Computed values

Formula, Space group, Method, V/N [A^3/atom]
In2SeS, R3m, r2SCAN+rVV10, 27.9
Ca16La7BeSb8O48, P1, DFT-r2SCAN, 13.8
Ag2HgSiS4, I-4, r2SCAN+rVV10, 22.1
ZrGe, Cmcm, r2SCAN+rVV10, 18.6